At the DFT (r2SCAN) level, Ge (germanium) in Fd-3m (under (110)[1-10] shear, all other stress components relaxed) shows a lowest phonon frequency at 24.5% shear strain (small-supercell wavevectors, translational modes excluded, negative if imaginary) of 1.92 THz.